HSE06+D3(BJ) run on C₁₈H₁₀F₂N₂O₄ (P1̄), at 2 GPa finished: density of electronic states g(E) within roughly 0.4 eV on either side of the Fermi level = 0.069 states/eV per atom
HSE06 run on AlIn₃Sc₂N₆ (P3m1), +2.4% biaxial strain in the (0001) plane finished: unit-cell parameter a = 3.262 angstrom, unit cell dimension c = 15.42 angstrom, density ρ = 6.372 g/cm3, average nearest-neighbor distance = 2.259 angstrom, distance from aluminum to the closest atom in its first coordination shell = 2.177 angstrom, distance from aluminum to the furthest atom in its first coordination sphere = 2.178 angstrom
GGA-PBEsol run on PtPdTm₂P₂ (P4̄m2) finished: volume per atom = 19.6 A^3/atom
PET-OMat-S (machine-learned potential) run on La8Sc2Sb2SeS3 (C2/m) finished: volume per atom = 30.0 A^3/atom
SevenNet-l3i5 (machine-learned potential) run on MnTe₂ (P6₃mc) (remark: doubtful: it includes the strain energy of another functional's geometry) finished: formation energy = -0.18 eV/atom; vs experiment: MnTe2 (Pa-3): formation enthalpy = -125.6 kJ/mol
r2SCAN+rVV10 run on SnCdSeTe (P6₃mc) finished: directional harmonic mean hole mass ⟨1/m_h*⟩⁻¹ = 0.299 mₑ
r²SCAN run on ordered Hf₀.₅Ti₁.₅N (P4mm), +2.25% uniaxial strain along [001], other dimensions held finished: average nearest-neighbor distance = 2.120 angstrom, distance from titanium to the closest atom in its first coordination shell = 2.038 angstrom, distance from titanium to the furthest atom in its first coordination sphere = 2.212 angstrom
LDA run on Co8Fe4AlSi3 (Pm-3m), +3% biaxial strain in the (001) plane finished: magnetic moment per atom = 1.24 μB/atom